{"formula": "SrPdIn", "sg": "P-6m2", "case": "neutral Pd vacancy, 36-atom cell", "xc": "hybrid DFT (HSE06)", "electronic density of states near the Fermi level (within about 0.4 eV) [states/eV per atom]": 0.540}
{"formula": "BeK2O2", "sg": "P21/c, no. 14", "case": "chlorine-for-oxygen substitution (ClO) (next to 1 Be), 1/16 substitution", "xc": "DFT (PBEsol)", "cell parameter a [Å]": 7.207, "unit cell dimension b [Å]": 5.890, "unit-cell edge length c [Å]": 10.52, "mean separation between the doped site and its nearest neighbour (NN) [Å]": 2.046, "relative change in volume per atom [%]": 8.987}
{"formula": "Al7As3P4", "sg": "R3, no. 146", "xc": "PET-MAD-S 1.6 (machine-learned potential)", "ΔHf [eV atom⁻¹]": -0.68}
{"formula": "perovskite LaNO2Zr", "case": "neutral oxygen vacancy (VO), vs. pure elements, 40 atoms/cell", "xc": "DFT (r2SCAN)", "E_f [eV]": 6.75}
{"formula": "BaPd2Sr2(110) surface", "sg": "Cmc21, no. 36", "case": "13.2 Å thick layer", "xc": "PET-MAD-S 1.6 (machine-learned potential)", "surface formation energy [J/m^2]": 0.68}
{"formula": "Rh2In2Sn", "sg": "P-3m1", "case": "(10-10) surface, 3.8 Å film", "xc": "HISS+SOC", "remark": "doubtful: it includes the strain energy of another functional's geometry", "surface formation energy [J/m^2]": 1.50}
{"formula": "O4Sn2Ti", "sg": "P42/mbc, no. 135", "case": "hafnium-for-tin substitution (HfSn), 1/8 substitution", "xc": "DFT-LDA", "remark": "doubtful: the moment doesn't fit the electron count, so bands are partly filled on this k-mesh", "total spin moment ms of the cell [μB]": 0.537, "largest local magnetic moment (spin contribution) [μB]": 0.126}
{"formula": "GaO3Sc", "sg": "P63/mmc, no. 194", "case": "neutral scandium-on-gallium antisite (ScGa), 30-atom supercell", "xc": "vdW-DF-C09", "computed width of the largest electronic gap close to EF [eV]": 2.397, "computed energy of the lowest unoccupied state relative to the highest occupied state [eV]": 2.397}
{"formula": "In2B5N7", "sg": "Cm", "case": "Cd substituting for In (site 2 of 2), 16.7% Cd", "xc": "hybrid DFT (HSE06)", "computed energy of the lowest unoccupied state relative to the highest occupied state [eV]": 0.000}
{"formula": "FeHg3Se9Zn5", "sg": "Cm, no. 8", "case": "pair in the close arrangement", "xc": "MS-PBEl", "total spin moment ms of the cell [μB]": 8, "largest local magnetic moment (spin contribution) [μB]": 3.435}
{"formula": "N3Y4", "sg": "Pm-3m, no. 221", "case": "carbon-for-nitrogen substitution (CN), 1/24 substitution", "xc": "r²SCAN+D3(BJ)-ATM", "electronic density of states near the Fermi level (within about 0.4 eV) [states/eV per atom]": 0.325}
{"formula": "AuPdSn", "sg": "I4mm, no. 107", "xc": "r²SCAN+SOC", "remark": "doubtful: it includes the strain energy of another functional's geometry", "ΔHf [eV atom⁻¹]": -0.25}
{"formula": "Cu2MnZn6(010) surface", "sg": "C2/m, no. 12", "case": "3.8 Å thick layer", "xc": "vdW-DF-cx", "remark": "not the ground state", "magnetization M [Bohr magnetons per atom]": 0.40}
{"formula": "AgLa2Sr(110) surface", "sg": "P4mm, no. 99", "case": "10.6 Å thick layer", "xc": "hybrid DFT (HSE06)", "work function φ [eV]": 2.69}
{"formula": "CSi7Sn8", "sg": "P1, no. 1", "case": "neutral silicon vacancy (VSi) (site 3 of 7), 32-atom supercell", "xc": "DFT (PBEsol)", "electronic density of states near the Fermi level (within about 0.4 eV) [states/eV per atom]": 0.226}
{"formula": "Ba2Cu3O6Tm(101) surface", "sg": "P4/mmm, no. 123", "case": "3.6 Å thick layer", "xc": "PBEsol+DMFT", "remark": "4f levels left out", "computed band gap Eg [eV]": 0.00}